Simulation summary

With r2SCAN on HSE06 geometries, we obtain for a hydrogen–hydrogen defect pair (H_i–H_i) in monoclinic hafnium oxide (charge -1, spin 1/2, about Ci symmetry, nucleus: O with 4 Hf at 2.10 to 2.26 Å and 1 H at 2.37 Å, 2.37 Å from the atom with the most spin, mean of 2 alike) (remark: this charge is never the stable one) a ¹⁷O nuclear quadrupole coupling e²Qq/h of -0.91 MHz and a Voronoi atomic spin population ρ of 0.027 electrons.

With r2SCAN on HSE06 geometries, we obtain for a silicon–oxygen divacancy (VSi–VO) in quartz (silica) in P3221, no. 154 (charge +1, spin 1/2, about C1 symmetry, nucleus: O with 1 O at 1.32 Å and 1 Si at 1.90 Å, part of the defect and with the most spin) (remark: this charge is never the stable one) a ¹⁷O nuclear quadrupole coupling e²Qq/h of -14.0 MHz and a Voronoi atomic spin population ρ of 0.476 electrons.